{"formula": "La2O2Se", "sg": "P-3m1, No. 164", "xc": "AM05", "computed smallest direct gap [eV]": 2.625}
{"formula": "ordered Hf0.25Zr0.75S2", "sg": "P1, No. 1", "case": "-2.4% uniaxial strain along [100], other dimensions held", "xc": "HSE06@PBE", "computed smallest direct gap [eV]": 1.919}
{"formula": "ordered Cd0.5Zn0.5Cl2", "case": "sheet", "xc": "HSE06@PBE", "computed smallest direct gap [eV]": 5.344}
{"formula": "cubic perovskite CsCdF3", "case": "-2% biaxial strain in the (001) plane", "xc": "HSE06@PBE", "computed smallest direct gap [eV]": 6.729}
{"formula": "GeBiSbTe4", "case": "sheet, +2% biaxial strain in its plane", "xc": "PBE0@PBE", "computed smallest direct gap [eV]": 1.468}
{"formula": "ScInAl2N4", "sg": "P3m1", "case": "-3% biaxial strain in the (10-10) plane, other dimensions held", "xc": "GW (G0W0 from PBE)", "computed smallest direct gap [eV]": 2.734}
{"formula": "ordered WS1.5Se0.5", "sg": "Pmm2, No. 25", "case": "+2% uniaxial strain along [001], other dimensions held", "xc": "r2SCAN+rVV10", "computed smallest direct gap [eV]": 1.371}
{"formula": "ordered In0.25Ga0.25Al0.5N", "sg": "P3m1, No. 156", "xc": "HSE06@PBE", "computed smallest direct gap [eV]": 2.414}